At the r²SCAN level, a nitrogen interstitial in tetragonal Al5 Nb1 Ni2 [I4/mmm] shows an E_bind (single N interstitial) of 0.06 eV, a ΔV on adding one N atom of 4.4 Å³ and a change in the cell's net magnetic moment due to a single nitrogen interstitial of 0.00 Bohr magnetons.

At the r²SCAN level, interstitial N in Sr2Pt4Si2As [I-4m2] shows an E_bind (single N interstitial) of -0.16 eV, a ΔV on adding one N atom of 28.1 Å³ and a change in the cell's net magnetic moment due to a single nitrogen interstitial of 0.00 Bohr magnetons.

At the r²SCAN level, a nitrogen interstitial in hexagonal Ge1 Mn3 Sn2 [P6/mmm] shows an E_bind (single N interstitial) of -1.24 eV, a ΔV on adding one N atom of 12.3 Å³ and a change in the cell's net magnetic moment due to a single nitrogen interstitial of 0.58 Bohr magnetons.

At the r²SCAN+rVV10 level, a nitrogen interstitial in tetragonal Bi1 In3 Te2 [I4/mmm] shows an E_bind (single N interstitial) of -1.44 eV, a ΔV on adding one N atom of 12.7 Å³ and a change in the cell's net magnetic moment due to a single nitrogen interstitial of 0.00 Bohr magnetons.

At the r²SCAN level, a nitrogen interstitial in cubic Fe3 Pd1 [Fm-3m] shows an E_bind (single N interstitial) of -0.69 eV, a ΔV on adding one N atom of 8.0 Å³ and a change in the cell's net magnetic moment due to a single nitrogen interstitial of -0.72 Bohr magnetons.

At the r²SCAN level, a nitrogen self-interstitial in rhombohedral Hf1 N2 Ti1 [R-3m] shows an E_bind (single N interstitial) of -3.59 eV, a ΔV on adding one N atom of 12.7 Å³ and a change in the cell's net magnetic moment due to a single nitrogen interstitial of 0.00 Bohr magnetons.

At the r²SCAN level, a nitrogen interstitial in hexagonal Mo1 Ni1 P2 [P63/mmc] shows an E_bind (single N interstitial) of -2.72 eV, a ΔV on adding one N atom of 11.1 Å³ and a change in the cell's net magnetic moment due to a single nitrogen interstitial of 0.00 Bohr magnetons.

At the r²SCAN level, a nitrogen interstitial in rhombohedral La2 Mg1 O6 Ru1 [R-3] (remark: for that concentration alone) shows an E_bind (single N interstitial) of -3.20 eV.

According to r²SCAN, a nitrogen interstitial in tetragonal Si3 Y1 [I4/mmm] has an E_bind (single N interstitial) of 1.14 eV, a ΔV on adding one N atom of 13.2 Å³ and a change in the cell's net magnetic moment due to a single nitrogen interstitial of 0.00 Bohr magnetons.

According to r²SCAN, a nitrogen self-interstitial in rhombohedral C1 Hf2 N1 [R-3m] has an E_bind (single N interstitial) of -2.57 eV, a ΔV on adding one N atom of 9.9 Å³ and a change in the cell's net magnetic moment due to a single nitrogen interstitial of 0.00 Bohr magnetons.

At the r²SCAN level, interstitial N in Hf5TiC5 [C2/m] shows an E_bind (single N interstitial) of 4.88 eV, a ΔV on adding one N atom of -0.8 Å³ and a change in the cell's net magnetic moment due to a single nitrogen interstitial of 0.00 Bohr magnetons.

At the r²SCAN level, a nitrogen interstitial in orthorhombic Ta1 W1 [Cmmm] shows an E_bind (single N interstitial) of 1.39 eV, a ΔV on adding one N atom of 7.0 Å³ and a change in the cell's net magnetic moment due to a single nitrogen interstitial of 0.00 Bohr magnetons.

At the r²SCAN+rVV10 level, a nitrogen interstitial in rhombohedral Hf2 Te3 [R-3] shows an E_bind (single N interstitial) of 0.57 eV, a ΔV on adding one N atom of 16.6 Å³ and a change in the cell's net magnetic moment due to a single nitrogen interstitial of 0.00 Bohr magnetons.

According to r²SCAN, a nitrogen interstitial in orthorhombic Nb1 P1 Rh1 [Pnma] has an E_bind (single N interstitial) of -1.25 eV, a ΔV on adding one N atom of 9.9 Å³ and a change in the cell's net magnetic moment due to a single nitrogen interstitial of 0.00 Bohr magnetons.

At the r²SCAN level, interstitial N in L12 HfAl3 [Pm-3m] shows an E_bind (single N interstitial) of 0.41 eV, a ΔV on adding one N atom of 5.0 Å³ and a change in the cell's net magnetic moment due to a single nitrogen interstitial of 0.00 Bohr magnetons.

According to r²SCAN+rVV10, a nitrogen interstitial in monoclinic Se1 Te2 Zn3 [Cc] has an E_bind (single N interstitial) of -3.24 eV, a ΔV on adding one N atom of 9.4 Å³ and a change in the cell's net magnetic moment due to a single nitrogen interstitial of 1 Bohr magnetons.

According to r²SCAN, a nitrogen self-interstitial in rhombohedral N1 O1 Zr6 [R32] has an E_bind (single N interstitial) of 3.86 eV, a ΔV on adding one N atom of 0.2 Å³ and a change in the cell's net magnetic moment due to a single nitrogen interstitial of 0.00 Bohr magnetons.

According to r²SCAN, interstitial N in Sc5SiS4 [I4/m] has an E_bind (single N interstitial) of 0.27 eV, a ΔV on adding one N atom of 10.1 Å³ and a change in the cell's net magnetic moment due to a single nitrogen interstitial of 0.00 Bohr magnetons.

At the r²SCAN level, interstitial N in Al4Si [I4/m] shows an E_bind (single N interstitial) of 1.08 eV, a ΔV on adding one N atom of 12.9 Å³ and a change in the cell's net magnetic moment due to a single nitrogen interstitial of 0.00 Bohr magnetons.

At the r²SCAN level, interstitial N in HfTi4N4 [I4/m] shows an E_bind (single N interstitial) of 3.40 eV, a ΔV on adding one N atom of 0.8 Å³ and a change in the cell's net magnetic moment due to a single nitrogen interstitial of 0.00 Bohr magnetons.

According to r²SCAN, a nitrogen interstitial in α-niobium hemicarbide [Pnma] has an E_bind (single N interstitial) of 2.16 eV, a ΔV on adding one N atom of 2.0 Å³ and a change in the cell's net magnetic moment due to a single nitrogen interstitial of 0.00 Bohr magnetons.

According to r²SCAN, a nitrogen interstitial in orthorhombic La6 Si2 Zn1 [Immm] has an E_bind (single N interstitial) of 3.17 eV, a ΔV on adding one N atom of 2.3 Å³ and a change in the cell's net magnetic moment due to a single nitrogen interstitial of 0.14 Bohr magnetons.

According to r²SCAN, a nitrogen interstitial in hexagonal Ru7 Ta1 [P-6m2] has an E_bind (single N interstitial) of -0.31 eV, a ΔV on adding one N atom of 7.2 Å³ and a change in the cell's net magnetic moment due to a single nitrogen interstitial of 0.00 Bohr magnetons.

According to r²SCAN, a nitrogen self-interstitial in monoclinic N4 Y1 Zr5 [C2/m] has an E_bind (single N interstitial) of 4.18 eV, a ΔV on adding one N atom of -1.9 Å³ and a change in the cell's net magnetic moment due to a single nitrogen interstitial of 0.00 Bohr magnetons.